compound & space group & method & remark & energy of formation [eV/atom] \\
\hline
TiAu6Zn & P4/mmm & DFT-r2SCAN & doubtful: it relaxed to a cell whose proportions differ from the given one's by over 8% & -0.15 \\